Crystal; Space group; System; Method; Remark; Result
am-InGaZnO4; -; "In atom (bonded to 5 O and 1 H; to 6 O without the defect; 2.28 Å from the defect) at an O vacancy holding one H (charge +1; as H on metal; the missing O was bonded to 1 In, 2 Ga and 1 Zn; nearest metals Ga at 1.8 Å, Zn at 2.1 Å, In at 2.3 Å, Ga at 2.3 Å and Ga at 3.4 Å)"; HSE06 on r2SCAN geometries; "such values missed their lab check, which had only other elements; a learned potential made the glass; the sign means little, as η is near 1"; ¹¹⁵In quadrupolar coupling constant C_Q 264 MHz
cyclo[C(CH(CH3)2)CH2CH2C(CH3)CHCH](ads) on Ru(0001); -; -; rev-vdW-DF2; this method missed its lab check on binding energies; "harmonic Gibbs free energy of adsorption at 10 Pa and 200 °C -1.11 eV; harmonic Gibbs free energy of adsorption at 10 Pa and 300 °C -0.81 eV; harmonic Gibbs free energy of adsorption at 10 Pa and 400 °C -0.50 eV"
α-quartz SiO2; P3221; C on Si's site, net spin 1 μB at charge +1 and 0 μB at charge 0; HSE06; "one vibration describes it poorly; such values missed their lab check"; "effective phonon energy ħΩ in charge state +1, along the +1/0 configuration coordinate 28 meV; S (q = 0, from the q = +1 geometry) 40; effective phonon energy ħΩ in charge state 0, along the +1/0 configuration coordinate 70 meV; emission bandwidth at 0 K for electron capture by a center of charge +1 0.55 eV"
surface-bound SiBrCl on (10-11)-oriented hexagonal MoSi2 with silicon termination; -; -; rev-vdW-DF2; some starts fell apart, so it may be short-lived; "nearest-neighbour distance from adsorbate Si to surface Si 2.42 angstrom; nearest surface Mo distance from adsorbate Si 2.50 angstrom; intramolecular Cl–Si bond length of the adsorbed species 2.09 angstrom; intramolecular Si–Br bond length of the adsorbed species 2.28 angstrom"
reaction of the F⁻ anion with GeH3–SnH3 (model compound for GeSn) that cleaves the Ge–Sn linkage in water; -; 3 further explicit waters, etchant at 1 mol/L, direct path with no adduct; r2SCAN-D4/SMD//B3LYP-D4; this method missed its lab check; "Gibbs energy of activation at 25 °C taken as the largest increase from the reactants or any preceding minimum 131.4 kJ/mol; base-10 logarithm of the per-bond Eyring rate in s⁻¹ at 25 °C and an etchant concentration of 1 mol L⁻¹ -10.2"
H-transfer step from adsorbed CH2CHCC to the Mo(321) surface, CH2CHCC* → CHCHCC* + H*; -; -; rev-vdW-DF2; this method missed its lab check; forward barrier E_a,fwd, referenced to the adsorbed reactant 0.55 eV
F-terminated m-HfO2(-111) (18.3 F nm⁻²); -; "surface F atom (bonded to 2 Hf; 1.1 Å below the adsorbate-free surface's top heavy atom; one of 2 alike) beside intact adsorbed SiMe3Cl, coverage 0.76 per nm²"; HSE06 ΔSCF on r2SCAN+rVV10 geometries; "its lab check passed, but had no case like this; the surface is metastable, as it has a lower form; a bond of the surface opens"; F 1s XPS binding energy referred to the vacuum level of the surface before adsorption and calibrated to a single measured peak 692.93 eV
wurtzite ZnO; P63mc; vacancy of O next to a vacancy of Zn, charge +1, spin 1/2, about C1 symmetry, nucleus: O with 3 Zn at 1.89 to 1.90 Å, 3.5 Å from the atom with the most spin; PBEsol on HSE06 geometries; -; "a_iso(¹⁷O) -5.14 MHz; anisotropic ¹⁷O hyperfine coupling constant b (A∥ = a + 2b) -11.8 MHz; C_Q(¹⁷O) 2.48 MHz; spin density integrated over the atom's Voronoi cell 0.078 electrons"